Computed values

At the DFT (PBEsol) level, ScTi3As2 in #107 shows a density of states within about 0.4 eV of the Fermi level of 0.806 states/eV per atom.

In the lab, KTaO3 (Pm-3m) shows an electron mass of 0.5 m_e (density-of-states, degenerate n-type, Schottky barrier tunnelling). According to DFT (PBEsol), KTaO3 in #38 has a mean electron effective mass of 0.38 electron masses.

According to DFT (r2SCAN), a neutral V(Pt) center in CaYPt2 in #123 (periodic cell with 32 atoms) has a density of states within about 0.4 eV of the Fermi level of 0.426 states/eV per atom.

According to r2SCAN+SOC, Au3Cu(10-10) surface in #194 (9.7 Å thin film) (remark: doubtful) has a density of states within about 0.2 eV of the Fermi level of 0.309 states/eV per atom.

At the HSE06+D3(BJ) level, a neutral V(Te) center in ordered MoS1.5Te0.5 in #164 (36 atoms per supercell, pure elements as reference) (remark: doubtful: it includes the strain energy of another functional's geometry) shows a formation energy of 2.43 eV.

According to DFT (r2SCAN), a neutral O(i) center in Y3ScIn4N8 in #8 (periodic cell with 32 atoms) has a largest shift of a host atom of 0.585 Å.

According to MS-B86bl, IrAl3(001) surface in #63 (16.9 Å thin film) (remark: doubtful: it includes the strain energy of another functional's geometry) has a surface energy of 1.92 J/m².

At the HSE12s level, Y3PtPd2In3(10-10) surface in #189 (13.1 Å thin film) shows a calculated band gap of 0.00 eV.

According to mBEEF, a neutral In-on-Ga antisite (site 2 of 2) in In2Ga3AlAs6 in Pmm2 (48-atom cell, from the pure elements) (remark: doubtful: it includes the strain energy of another functional's geometry) has a formation energy of 0.29 eV.

At the GW (G₀W₀@r2SCAN) level, an ultrathin sheet of ZnPSeS2 in #12 (layer count 2) shows a calculated band gap of 3.57 eV.

At the DFT (r2SCAN) level, Y4RuCu3 in #123 shows a formation energy of -0.29 eV per atom.

At the PBEsol+SOC level, a neutral V(Ge) center in La2GeMoO8 in #82 (periodic cell with 48 atoms) shows a net spin moment of the cell of 3.978 μB, a largest spin moment on one atom of 0.611 μB and a largest orbital moment on one atom, in size of 0.004 μB.

At the DFT-LDA level, the (100) surface of RbCl2 in I4/mmm (4.5 Å film) shows an ionization potential of 6.43 eV.

At the TM level, a neutral S(Te) center (site 5 of 5) in Cd2Hg4STe5 in #156 (36 atoms per supercell, pure elements as reference) (remark: doubtful: it includes the strain energy of another functional's geometry) shows a formation energy of 0.11 eV.

According to hybrid DFT (HSE06), a slab model of the (11-20) surface of FrLuSe2 (thickness t ≈ 8 Å (ordered-cell indices)) has an electron affinity of 1.88 eV.

At the AM05 level, BaPtGa in #198 shows a calculated band gap of 0.00 eV.

At the hybrid DFT (HSE06) level, a neutral V(Se) center in Ga2SSe2 in #44 (periodic cell with 45 atoms) shows a calculated widest gap near the Fermi level of 2.404 eV and a calculated gap between filled and empty levels of 2.404 eV.

According to BEEF-vdW, a slab model of the (100) surface of YPd2Ga (roughly 7 Å in thickness, outermost Ga sites occupied by Al) has a work function of 4.48 eV.

At the rev-vdW-DF2 level, a neutral Ta-on-Nb antisite in TaNbMo6 in P4/mmm (32-atom cell, from the pure elements) (remark: doubtful: it includes the strain energy of another functional's geometry) shows a formation energy of -0.14 eV.

According to optB88-vdW, a neutral Se(S) center (site 2 of 3) in ordered TaWS1.5Se2.5 in #156 (36 atoms per supercell, pure elements as reference) (remark: doubtful: it includes the strain energy of another functional's geometry) has a formation energy of 0.69 eV.

According to DFT (PBEsol), ordered InP0.5As0.5(100) surface in #29 (7.3 Å thin film) has a calculated band gap of 1.32 eV.

At the DFT (r2SCAN) level, a Zn(Au) center in Cs5AuO2Se in #123 (substitution level 1/4) (remark: doubtful: the moment doesn't fit the electron count, so bands are partly filled on this k-mesh) shows a net spin moment of the cell of 0.755 μB and a largest spin moment on one atom of 0.011 μB.

At the DFT (r2SCAN) level, CoPt3Ni2(100) surface in #12 (19.4 Å thin film) shows a surface energy of 1.67 J/m².

At the WC level, a neutral V(Br) center (next to 1 Ca and 2 Pb) in a sheet of CaPb2Br6 (periodic cell with 27 atoms) (remark: doubtful) shows an ionization potential of 4.82 eV.